Calculated properties

| Formula | Symmetry | Case | Functional | Remark | Result |
|---|---|---|---|---|---|
| ordered HfS0.5Se1.25Te0.25 | P3m1 | - | PBEsol | doubtful: it includes the strain energy of another functional's geometry | enthalpy of formation -1.32 eV atom⁻¹ |
| AgAu | Pm-3m | 1 + 1 superlattice | PBEsol+D3 | - | volume 16.6 Å³/atom |